Simulation summary

Within DFT (r2SCAN), the (010) CsGaSe2 surface (C2/c, No. 15) is found to have a γ_surf of 0.10 J m⁻².
Within DFT (r2SCAN), the (110) TaHg2Ga surface (P4/mmm, No. 123) is found to have a γ_surf of 0.73 J m⁻².
the (123) CuMgSiPN4 surface (I-4, No. 82) was studied in DFT (r2SCAN) (remark: may be polar), where its γ_surf equals 2.28 J m⁻².
the (221) cubic Ag2O surface was studied in DFT (r2SCAN), where its γ_surf equals 0.66 J m⁻².
Within DFT (r2SCAN), the (10-11) ZrTiN2 surface (P63/mmc, No. 194) is found to have a γ_surf of 2.13 J m⁻².
the (100) MgHfAs2 surface (I41/amd, No. 141) was studied in DFT (r2SCAN), where its γ_surf equals 0.56 J m⁻².
Within r2SCAN+D4, the (001) BiCu2SbS4 surface (P21/m, No. 11) is found to have a γ_surf of 0.35 J m⁻².
Within r2SCAN+rVV10, the (102) AgBe2AlTe4 surface (I-42m, No. 121) is found to have a γ_surf of 0.46 J m⁻².
Within r2SCAN+rVV10, the (11-3) In2Ga4SeS5 surface (Cc, No. 9) is found to have a γ_surf of 0.69 J m⁻².
Within DFT (r2SCAN), the (211) surface of Cd2Al2O5 (Ima2) is found to have a γ_surf of 1.33 J m⁻².
the (730) Mg5Zn2O7 surface (Cmc21, No. 36) was studied in DFT (r2SCAN), where its γ_surf equals 1.42 J m⁻².
Within DFT (r2SCAN), the (001) surface of Mg2ZnO3 (P4/mmm) is found to have a γ_surf of 0.97 J m⁻².
The (112) face of wulfenite (PbMoO4) (I41/a, No. 88) was studied in r2SCAN+U, where its γ_surf equals 0.34 J m⁻².
Within DFT (r2SCAN), the (010) CuMoO4-III surface (P-1, No. 2) is found to have a γ_surf of 0.37 J m⁻².
Within DFT (r2SCAN), the (12-2) Hf7Mo9Si8 surface (Pm, No. 6) is found to have a γ_surf of 2.39 J m⁻².
the (01-12) CaMgCu2P2 surface (P-3m1, No. 164) was studied in r2SCAN+rVV10, where its γ_surf equals 1.18 J m⁻².
Within r2SCAN+rVV10, the (02-21) RbPb12MoS14 surface (R-3, No. 148) is found to have a γ_surf of 0.45 J m⁻².
Within DFT (r2SCAN), the (001) surface of RbPt3In5Ga (Pmmn) is found to have a γ_surf of 0.07 J m⁻².
Within DFT (r2SCAN), the (100) surface of CuV2O6 (I-42d) (remark: may be polar) is found to have a γ_surf of 0.93 J m⁻².
Within DFT (r2SCAN), the (211) surface of Ca2Ga2O5 (Ima2) is found to have a γ_surf of 1.39 J m⁻².
The (0001) surface of V2Ag6C (R-3m) was studied in DFT (r2SCAN), where its γ_surf equals 0.88 J m⁻².
Within DFT (r2SCAN), the (011) Sr8Sn7AsO24 surface (P1, No. 1) is found to have a γ_surf of 1.26 J m⁻².
the (010) Al31VTe18S30 surface (P1, No. 1) was studied in DFT (r2SCAN), where its γ_surf equals 0.38 J m⁻².
the (0001) Pt3Te5Se surface (P31m, No. 157) was studied in r2SCAN+rVV10, where its γ_surf equals 0.26 J m⁻².